First-principles data

SiO2 (silica) (P6222, No. 180), +2% biaxial strain in the (0001) plane, other dimensions held | PBE | CBM effective mass: 0.51 m_e [experimental value: SiO2 (amorphous): electron mass = 0.5 m_e (film, tunnelling effective mass, thermally grown thin oxide, Fowler-Nordheim tunnelling)]
GeC3O8 (C2, No. 5), +3% uniaxial strain along [100] | mBJ | CBM effective mass: 1.04 m_e
Pb2HfTiO6 (I4mm, No. 107) | PBEsol+U | CBM effective mass: 0.29 m_e
ordered Hf0.25Ti0.75O2 (Cmmm, No. 65), -3% biaxial strain in the (100) plane | PBE+U | CBM effective mass: 0.78 m_e
Zn2GeSiN4 (Pc, No. 7), +3% biaxial strain in the (010) plane, other dimensions held | revPBE+D3(BJ) | CBM effective mass: 0.24 m_e
gamma-stannous fluoride, +4.5% uniaxial strain along [001] | PBEsol | CBM effective mass: 0.65 m_e
Sn2O3 (tin sesquioxide) (P21/c, No. 14) | r2SCAN | CBM effective mass: 0.89 m_e
Ga3AlPAs3 (Cm), +2.4% biaxial strain in the (010) plane, other dimensions held | PBEsol+D3 | CBM effective mass: 0.05 m_e
SrCaTe2 (R-3m) | PBE | CBM effective mass: 0.37 m_e
ordered Sn0.5Si0.5O2 (C2, No. 5), -3% biaxial strain in the (001) plane, other dimensions held | PBE | CBM effective mass: 0.64 m_e
SnSi2C3 (I-4m2, No. 119), +1.2% biaxial strain in the (001) plane | PBEsol | CBM effective mass: 0.29 m_e
CdZnSSe (Cm, No. 8) | LDA | CBM effective mass: 0.10 m_e
RbAuSe (Cmcm, No. 63) | PBEsol | CBM effective mass: 0.36 m_e
ScCu2InO4 (P-3m1, No. 164) | PBEsol | CBM effective mass: 0.47 m_e
rhombohedral barium titanate, -1.5% biaxial strain in the (0001) plane | WC | CBM effective mass: 0.80 m_e [experimental value: BaTiO3 (P4mm): electron mass = 6.5 m_e (n-type)]
TiSiO4 (titanium orthosilicate) (I-4, No. 82) | optB88-vdW (remark: doubtful: it relaxed to a cell whose proportions differ from the given one's by over 8%) | CBM effective mass: 3.04 m_e
MgAl2O4 (magnesium aluminate) (R3m, No. 160), -1.5% biaxial strain in the (0001) plane, other dimensions held | PBE | CBM effective mass: 0.38 m_e
ordered Mg0.5Cd0.5Te (R3m, No. 160), +0.75% biaxial strain in the (0001) plane | PBEsol | CBM effective mass: 0.10 m_e
InGaAl2N4 (P-6m2), at 2 GPa | PBE+D3(BJ)-ATM | CBM effective mass: 0.18 m_e
KAgO (I4/mmm) | PBEsol | CBM effective mass: 0.54 m_e
MgCdZn2O4 (R3m, No. 160), -1.5% biaxial strain in the (0001) plane | PBE | CBM effective mass: 0.16 m_e
LaSb5O12 (R-3m), +2.4% biaxial strain in the (0001) plane, other dimensions held | revPBE | CBM effective mass: 1.21 m_e
Ta3NbO10 (Pm) | PBE (remark: doubtful: the differences between the cells may be largely numerical noise or rounding) | CBM effective mass: 0.66 m_e
GeSi5N8 (I-4) | PBEsol | CBM effective mass: 0.63 m_e
Pb2BiNbO6 (Amm2, No. 38), -2% uniaxial strain along [001] | PBE (remark: doubtful: the k-points may have missed a band edge, or a crossing of bands) | CBM effective mass: 0.63 m_e
LaYO3 (P3m1), at 10 GPa | PBEsol | CBM effective mass: 0.98 m_e
Sr3HfSnO7 (I4mm, No. 107), +1.5% biaxial strain in the (001) plane | PBEsol | CBM effective mass: 0.44 m_e
CuHFCl (R3m, No. 160), +2% biaxial strain in the (0001) plane | LDA | CBM effective mass: 0.34 m_e
TiGe2O6 (C2, No. 5), on the lattice of TiSi2O6 | PBEsol (remark: doubtful) | CBM effective mass: 1.19 m_e
W3MoO8 (Imm2) | PBE | CBM effective mass: 0.63 m_e
BTaC2 (P63mc, No. 186) | RPBE | CBM effective mass: 0.09 m_e
ordered Zr0.25Ti0.75O2 (P-4m2, No. 115), -2.4% biaxial strain in the (110) plane | GLLB-SC | CBM effective mass: 0.90 m_e